Calculated properties

According to r²SCAN, SnV5 (Cmmm, #65) has a product of resistivity and electron mean free path along the least favourable axis of 21.6 ×10⁻¹⁶ Ω m².
At the r²SCAN level, Al5PdNiLa (Imm2, #44) shows a product of resistivity and electron mean free path along the least favourable axis of 19.3 ×10⁻¹⁶ Ω m².
According to r²SCAN, ZnPd6Sr2B (R-3m, #166) has a product of resistivity and electron mean free path along the least favourable axis of 25.3 ×10⁻¹⁶ Ω m².
According to r²SCAN, IrPtGe2 (Pmn21) has a product of resistivity and electron mean free path along the least favourable axis of 57.5 ×10⁻¹⁶ Ω m².
According to r²SCAN, Sr3RhCu3 (C2/m) has a product of resistivity and electron mean free path along the least favourable axis of 44.2 ×10⁻¹⁶ Ω m².
According to r²SCAN, Cu2Pd4Fe3 (C2/m, #12) has a product of resistivity and electron mean free path along the least favourable axis of 15.8 ×10⁻¹⁶ Ω m² and a current spin polarization of 58 %.
At the r²SCAN level, InZnAg2Sc4 (R-3m, #166) shows a product of resistivity and electron mean free path along the least favourable axis of 15.1 ×10⁻¹⁶ Ω m².
According to r²SCAN, InRhLa4Ge4 (C2/m, #12) has a product of resistivity and electron mean free path along the least favourable axis of 70.8 ×10⁻¹⁶ Ω m² and a current spin polarization of -4 %.
According to r²SCAN, Sn2InS3 (Immm, #71) has a product of resistivity and electron mean free path along the least favourable axis of 39.2 ×10⁻¹⁶ Ω m².
According to r²SCAN, Ag3Cu2Pd3 (Immm, #71) has a product of resistivity and electron mean free path along the least favourable axis of 17.5 ×10⁻¹⁶ Ω m².
According to r²SCAN, CuCaBaGe2Si (Fmmm, #69) has a product of resistivity and electron mean free path along the least favourable axis of 117 ×10⁻¹⁶ Ω m².
According to r²SCAN, GaV4C2As (P-6m2, #187) has a product of resistivity and electron mean free path along the least favourable axis of 41.9 ×10⁻¹⁶ Ω m².
According to r²SCAN, Al4PdY (Cmcm, #63) has a product of resistivity and electron mean free path along the least favourable axis of 35.3 ×10⁻¹⁶ Ω m².
According to r²SCAN, PdIrZr6 (I4/mmm, #139) has a product of resistivity and electron mean free path along the least favourable axis of 16.9 ×10⁻¹⁶ Ω m².
At the r²SCAN level, PdAg (Pmmn) shows a product of resistivity and electron mean free path along the least favourable axis of 13.8 ×10⁻¹⁶ Ω m².
At the r2SCAN+U level, CrIn2F4 (I4/mmm, #139) shows a product of resistivity and electron mean free path along the least favourable axis of 58.1 ×10⁻¹⁶ Ω m² and a current spin polarization of 46 %.
According to r²SCAN, Zr4NS5 (C2/m, #12) has a product of resistivity and electron mean free path along the least favourable axis of 120 ×10⁻¹⁶ Ω m².
At the r²SCAN level, SnRh2Sb (P2_1/m, #11) shows a product of resistivity and electron mean free path along the least favourable axis of 57.9 ×10⁻¹⁶ Ω m².
At the r²SCAN level, Cu2LuSi2 (I4/mmm, #139) shows a product of resistivity and electron mean free path along the least favourable axis of 18.6 ×10⁻¹⁶ Ω m².
According to r²SCAN, Sn2Fe2La2C (C2/m, #12) has a product of resistivity and electron mean free path along the least favourable axis of 238 ×10⁻¹⁶ Ω m².
At the r²SCAN level, AuPt8 (Immm, #71) shows a product of resistivity and electron mean free path along the least favourable axis of 6.16 ×10⁻¹⁶ Ω m².
According to r²SCAN, Cu4Zr2YSi4 (Immm, #71) has a product of resistivity and electron mean free path along the least favourable axis of 30.1 ×10⁻¹⁶ Ω m².
At the r²SCAN level, Ga3La2Si (Pmm2, #25) shows a product of resistivity and electron mean free path along the least favourable axis of 27.5 ×10⁻¹⁶ Ω m².
At the r²SCAN level, AlZnPd2La (P4/nmm, #129) shows a product of resistivity and electron mean free path along the least favourable axis of 24.0 ×10⁻¹⁶ Ω m².
At the r²SCAN level, RuTi2 (I4/mmm, #139) shows a product of resistivity and electron mean free path along the least favourable axis of 20.6 ×10⁻¹⁶ Ω m².
At the r²SCAN level, Ga4PtRhSr2 (Amm2, #38) shows a product of resistivity and electron mean free path along the least favourable axis of 25.2 ×10⁻¹⁶ Ω m².
According to r²SCAN, Cu3MgCa3 (Cmcm, #63) has a product of resistivity and electron mean free path along the least favourable axis of 27.0 ×10⁻¹⁶ Ω m².
At the r²SCAN level, Ru2PrP2 (I4/mmm, #139) shows a product of resistivity and electron mean free path along the least favourable axis of 18.6 ×10⁻¹⁶ Ω m².
At the r²SCAN level, Mg4Pd7Pt (P-1) shows a product of resistivity and electron mean free path along the least favourable axis of 15.7 ×10⁻¹⁶ Ω m².
At the r²SCAN level, CaAu3Ga4 (P4/mmm) shows a product of resistivity and electron mean free path along the least favourable axis of 19.0 ×10⁻¹⁶ Ω m².
At the r²SCAN level, PtRh6Mo (P4/mmm, #123) shows a product of resistivity and electron mean free path along the least favourable axis of 7.76 ×10⁻¹⁶ Ω m².
At the r²SCAN level, Ti6Rh2N (P21/c) shows a product of resistivity and electron mean free path along the least favourable axis of 19.2 ×10⁻¹⁶ Ω m².